DFT results

| crystal | system | method | remark | result |
|---|---|---|---|---|
| α-cristobalite SiO2(101) slab with 4.9 single Si–OH groups per square nanometer of surface | reaction O-SiH(NMe2)2* + H2O → O-Si(NMe2)2(OH)* + H2 (co-reactant's ligand exchange; following O-H* + SiH(NMe2)3 → O-SiH(NMe2)2* + HNMe2; the grafted Si is bonded to one O of the surface), 1.63 nm² supercell | HSE06-D3(BJ)//r2SCAN+rVV10 | not checked against measurements | E(pre-reaction complex) − E(surface) − E(gas-phase reactant) -0.68 eV; E(separated products) − E(separated reactants) -0.99 eV; reaction energy ΔE at the best site sampled, with reactants and products at infinite separation -1.13 eV; ΔE (separated reactants → adsorbed products, before desorption) -0.58 eV |
| H-covered Si(100)-(2×1) at 1 ML (one H per dimer atom) | reaction Si-H* + Mn(EtCp)2 → Si-Mn(EtCp)* + EtCpH (ligand exchange on a hydrogen-ended surface), 1.18 nm² surface cell | r2SCAN+rVV10 | not checked against measurements; the gas's spin state is unsure | adsorption energy before reaction, E(adsorbed) − E(separated) -1.03 eV; energy of reaction between isolated reactants and isolated products 0.10 eV |
| Ge(100)-2×1 with the dangling bond of every dimer atom saturated by one Cl | etch step (*Ge)2GeCl2 + H2O(g) → (*Ge)GeCl2(OH) + *GeH (H2O breaking the Ge-Ge back bond; once the site has reacted with 1 Cl2), 1.28 nm² surface cell | HSE06-D3(BJ)//r2SCAN+rVV10 with a ωB97M-V cluster correction | not checked against measurements; includes the strain of a crowded layer | E_ads = E(surface + reactant) − E(surface) − E(reactant) -0.39 eV; product energy minus the sum of the isolated reactant energies -0.57 eV |